compound  symmetry  functional  transverse elastic wave velocity in the polycrystal [km/s]  Debye temperature from elastic constants [K]
Al8 Co1 Mn3 Ni4  I4/mmm  rVV10  3.529  507.5
Mn3FeCo10  Pm  MEAM (force field)  2.881  427.9
Al6 Co2 Ni1 Rh3  Immm  PET-OMat-S (machine-learned potential)  2.819  404.5
Na2Ge2BiSbTe6  Cm  PET-MAD-S 1.6 (machine-learned potential)  1.839  194.2
La6 Li1 Mg3 Sr2  I4mm  PET-OMat-S (machine-learned potential)  1.786  179.3
C3 Hf2 Ru9 Zr1  P-3m1  SevenNet-l3i5 (machine-learned potential)  2.611  365.9
Cd5 Mg3 Si4  P-43m  PET-OMAD-S (machine-learned potential)  2.292  276.4
Ga1 Ge1 Mn1  P4/nmm  DFT-r2SCAN  2.727  354.1